At the HSE06 ΔSCF on r2SCAN+rVV10 geometries level, an O atom (bonded to C and Si, and to Ge of the surface) of intact adsorbed SiMe3(OMe) on bare Ge(100), with buckled dimers (p(2×2)) (coverage 0.78 per nm²) (remark: not checked against measurements) shows a core-level O 1s binding-energy shift (relative to O bonded to C and Si in gaseous SiMe3(OMe)) of 0.33 eV.
At the PBEsol ΔSCF on HSE06 geometries level, an O atom (bonded to 2 Si at 1.62 Å with an angle of 131°; 3.7 Å from the defect's centre; 2.9 Å into the amorphous SiO2 from the interface) at a Si dangling bond (backed by three Si, a model of the Pb1 centre) with added F (charge 0; at the interface) in a stack of SiO2/Si(001) interface (remark: atoms' shifts narrowly missed their lab check; one small model of the interface) shows a core-level O 1s binding-energy shift (relative to the same atom without the defect) of -0.08 eV, an initial-state part of the O 1s shift (relative to the same atom without the defect) of -0.11 eV and a final-state (screening) part of the O 1s shift (relative to the same atom without the defect) of 0.03 eV.
According to PBEsol ΔSCF on HSE06 geometries, an O atom (bonded to 3 Al at 1.77 to 1.81 Å; 4.1 Å from the defect's centre; 4.4 Å into the amorphous Al2O3 from the interface at the C face (000-1) of 4H-SiC) at an O vacancy (charge +2; 2.1 Å into the amorphous Al2O3 from the interface at the C face (000-1) of 4H-SiC) in a stack of Al2O3 on a 4H-SiC(0001) substrate (remark: atoms' shifts narrowly missed their lab check; one small model of the interface; includes a wider rearrangement of the stack) has a core-level O 1s binding-energy shift (relative to the same atom without the defect) of 1.76 eV, an initial-state part of the O 1s shift (relative to the same atom without the defect) of 1.75 eV and a final-state (screening) part of the O 1s shift (relative to the same atom without the defect) of 0.01 eV.
At the PBEsol ΔSCF on r2SCAN geometries level, the V(O)–V(Zr) complex in zircon (ZrSiO4) (charge 0, atom: O with 1 O at 1.49 Å and 1 Si at 1.70 Å, 1.9 Å from the defect) (remark: such values missed their lab check; less sure, as charge may have moved towards the hole) shows a core-level O 1s binding-energy shift (relative to the perfect crystal) of 1.73 eV.
According to r2SCAN ΔSCF, an O atom (neighbours Ga at 1.87 Å (which has 4 O), Zn at 1.96 Å (4 O), Zn at 2.03 Å (4 O), Zn at 2.12 Å (4 O); 2.69 Å from the defect) at an O vacancy (charge +2; the missing O was bonded to 1 Ga and 2 Zn; nearest metals Zn at 2.3 Å, Zn at 2.6 Å, Ga at 2.9 Å, Zn at 3.1 Å and Zn at 3.1 Å) in amorphous Ga-Zn oxide (Ga:Zn = 1:2) (remark: not checked against measurements; a learned potential made the glass; without the cell's charged background, about 0.2 eV higher per unit of positive charge) has a core-level O 1s binding-energy shift (relative to its element's mean in the defect-free film) of 0.67 eV.
According to HSE06 ΔSCF on r2SCAN+rVV10 geometries, an O atom (bonded to S and Zn of the surface) of reacted O3 (split into HO2 (with H from the slab, on S) and HOS (with SH from the slab, on Zn)) on sphalerite-type ZnS(110) with one H2S for each top-layer Zn, one third of them dissociated into SH and H (surface coverage 0.82 nm⁻²) (remark: not checked against measurements; the surface is metastable, as it has a lower form; other products may be lower) has a core-level O 1s binding-energy shift (relative to O bonded to O in gaseous O3) of -4.18 eV.
At the r2SCAN ΔSCF on r2SCAN+rVV10 geometries level, an O atom (in CH2O; bonded to C, and to 2 Pt of the surface) of the adsorbed product of the step OMe* → H2C=O* + H* (earlier: OMe is adsorbed alone) on clean (111) surface of platinum (surface coverage 0.94 nm⁻²) (remark: not checked against measurements; the program warned about the relaxation's electronic state; the product may have lower forms) shows a core-level O 1s binding-energy shift (relative to O bonded to H and C in gaseous MeOH, after adding the adsorbate-free surface's work function) of -3.07 eV, an initial-state part of the O 1s shift (relative to O bonded to H and C in gaseous MeOH, after adding the adsorbate-free surface's work function) of 2.49 eV and a final-state (screening) part of the O 1s shift (relative to O bonded to H and C in gaseous MeOH, after adding the adsorbate-free surface's work function) of -5.56 eV.
According to PBEsol ΔSCF on r2SCAN+rVV10 geometries, an O atom (bonded to C and Hf, and to Si of the surface) of intact adsorbed Hf(MeCp)2Me(OMe) on SiO2 (amorphous, 4.1 surface F per nm²) (surface coverage 0.69 nm⁻²) (remark: not checked against measurements; one small patch, and a learned potential made the glass; the surface is metastable, as it has a lower form; partly dissociated, with a bond stretched by over 18%) has a core-level O 1s binding-energy shift (relative to O bonded to C and Hf in gaseous Hf(MeCp)2Me(OMe)) of 2.04 eV.
According to HSE06 ΔSCF, an O atom (bonded to 1 Ga at 1.97 Å and 2 Hf at 2.09 to 2.16 Å; 2.5 Å from the defect's centre; 0.6 Å into the amorphous HfO2 from the interface) at an O vacancy (charge 0; 0.5 Å into the amorphous In3GaZn2O8 from the interface) in a stack of amorphous In3GaZn2O8 with an amorphous HfO2 overlayer (remark: atoms' shifts narrowly missed their lab check; one small model of the interface) has a core-level O 1s binding-energy shift (relative to the same atom without the defect) of -0.21 eV.
According to r2SCAN ΔSCF, an added O atom (bonded to 2 Hf at 2.10 to 2.29 Å and 3 Mo at 2.19 to 2.27 Å; 1.5 Å outside the electrode's outer plane) at interstitial O (1.5 Å outside the electrode's outer plane) in a stack of monoclinic-phase HfO2(010) between two Mo(110) electrodes (remark: atoms' shifts narrowly missed their lab check; one small model of the interface; the shift's zero is unsure by a few tenths of an eV) has a core-level O 1s binding-energy shift (relative to the mean line 3 to 5.5 Å from the metal in the monoclinic HfO2(010) without the defect) of 0.26 eV.
At the LAK ΔSCF on r2SCAN geometries level, an O atom (neighbours Ga at 1.84 Å (which has 4 O), Ga at 1.96 Å (5 O), In at 2.12 Å (5 O)) in a-InGaO (In:Ga = 1:5) (pristine, quenched model 7) (remark: not checked against measurements; a learned potential made the glass) shows a core-level O 1s binding-energy shift (relative to its element's mean in the defect-free film) of -0.25 eV.
At the PBEsol ΔSCF on HSE06 geometries level, an O atom (bonded to 3 Si at 1.75 to 1.76 Å; 4.2 Å from the defect's centre; 3.1 Å into the amorphous SiO2 from the interface at the Si face (0001) of 4H-SiC) at an O vacancy (charge +2; 5.4 Å into the amorphous SiO2 from the interface at the C face (000-1) of 4H-SiC) in a stack of nitrided SiO2 on the (0001) and (000-1) faces of 4H-SiC (remark: atoms' shifts narrowly missed their lab check; one small model of the interface; not converged with the cell's size) shows a core-level O 1s binding-energy shift (relative to the mean line inside the amorphous SiO2 without the defect) of 1.77 eV, an initial-state part of the O 1s shift (relative to the mean line inside the amorphous SiO2 without the defect) of 2.34 eV and a final-state (screening) part of the O 1s shift (relative to the mean line inside the amorphous SiO2 without the defect) of -0.57 eV.
According to HSE06 ΔSCF on HSE06+D3(BJ) geometries, an O atom (bonded to 2 Hf at 1.96 to 1.98 Å with an angle of 136°; 3.1 Å from the defect's centre; 2.1 Å into the amorphous HfO2 from the interface) at an O dangling bond (backed by three Hf) (charge -1; 2.0 Å into the amorphous HfO2 from the interface) in a stack of amorphous HfO2 on monolayer MoS2 (remark: atoms' shifts narrowly missed their lab check; one small model of the interface) has a core-level O 1s binding-energy shift (relative to the same atom without the defect) of -0.23 eV.
At the LAK ΔSCF on r2SCAN geometries level, an O atom (of a hydroxyl; neighbours Zn at 1.94 Å (which has 4 O), Zn at 2.08 Å (4 O), Zn at 2.26 Å (5 O); H at 0.996 Å; 1.0 Å from the defect) at interstitial H (charge -1; as a hydroxyl; nearest metals Zn at 2.3 Å, Zn at 2.3 Å, Zn at 2.5 Å, Zn at 2.6 Å and Zn at 2.8 Å) in amorphous phase of In-Ga-Zn-O with 2:1:3 cation stoichiometry (remark: a learned potential made the glass; metals trap two of the electrons, and in HSE06 such forms are almost never as stable as charge +1; includes a lasting rearrangement of the glass; without the cell's charged background, about 0.2 eV higher per unit of positive charge) shows a core-level O 1s binding-energy shift (relative to its element's mean in the defect-free film) of 0.84 eV.
At the r2SCAN ΔSCF level, the O atom (of those within 4 Å) whose 1s level changes most at an O vacancy (charge +2) in a-InZnO (In:Zn = 1:3) (remark: not checked against measurements; a learned potential made the glass; without the cell's charged background, about 0.2 eV higher per unit of positive charge; some sites include a lasting rearrangement of the glass) shows a core-level O 1s binding-energy shift (relative to its element's mean in the defect-free film, mean over 34 sites) of 0.33 eV, a core-level O 1s binding-energy shift (relative to its element's mean in the defect-free film, lowest of 34 sites) of -0.57 eV, a core-level O 1s binding-energy shift (relative to its element's mean in the defect-free film, highest of 34 sites) of 1.16 eV, a core-level O 1s binding-energy shift (relative to its element's mean in the defect-free film, mean over the 8 sites where it's bonded to 2 In and 2 Zn) of 0.29 eV, a core-level O 1s binding-energy shift (relative to its element's mean in the defect-free film, mean over the 14 sites where it's bonded to 1 In and 3 Zn) of 0.45 eV and a core-level O 1s binding-energy shift (relative to its element's mean in the defect-free film, mean over the 8 sites where it's bonded to 4 Zn) of 0.41 eV.
At the PBEsol ΔSCF on r2SCAN+rVV10 geometries level, an O atom (bonded to C; O-C 1.14 Å) of intact adsorbed Ni(CO)4 on bare Cu(111) (coverage 1.14 per nm²) (remark: not checked against measurements; a charge-transfer final state, so the main line may lie higher) shows a core-level O 1s binding-energy shift (relative to O bonded to C in gaseous Ni(CO)4, after adding the adsorbate-free surface's work function) of -1.92 eV.